{"formula": "NbMnSi (101̄1) surface", "sg": "P6̄2m", "xc": "DFT (PBEsol)", "surface energy per unit area [J/m^2]": 2.94}
{"formula": "V4MnFe2", "sg": "I4/mmm", "xc": "r2SCAN meta-GGA", "largest atomic magnetic moment [Bohr magnetons]": 2.77, "volume magnetization μ0M [T]": 0.00, "absolute DOS spin polarization at EF [%]": 0.00}
{"formula": "CrRu₄", "sg": "R3̄m", "xc": "r2SCAN meta-GGA", "largest atomic magnetic moment [Bohr magnetons]": 2.58, "volume magnetization μ0M [T]": 0.00, "absolute DOS spin polarization at EF [%]": 0.00, "E(lowest non-FM order) − E(FM) [meV per magnetic atom]": -212}
{"formula": "CaMn₃Pt₂", "sg": "P6/mmm", "xc": "r2SCAN meta-GGA", "B0 [GPa]": 98}